First-principles data

Formula	Symmetry	Method	Mean distance from the Pt site to its first shell of neighbours [Å]
MgPtZn	Pm	DFT (PBEsol)	2.773